Simulation summary

Crystal  Case  Theory  Remark  Passivation energy gain relative to 2 free F atoms (positive = bound), for charge 0 both with and without the added atoms [eV]
an O vacancy with added 2 F near the interface of amorphous ZrO2 on amorphous Al2O3  0.1 Å into the amorphous Al2O3 from interface 1  HSE06  one site in one model; a nearby site is lower; a lower state of another sort isn't counted; its depth differs with its charge; not checked against measurements  12.21